{"formula": "RuRh₂Zn₅", "sg": "Pnma", "xc": "r²SCAN+rVV10", "net magnetic moment μ [μ_B/atom]": 0.00}
{"formula": "Cs₃Co₃FeO₈", "sg": "P2", "xc": "r²SCAN+U", "net magnetic moment μ [μ_B/atom]": 0.00}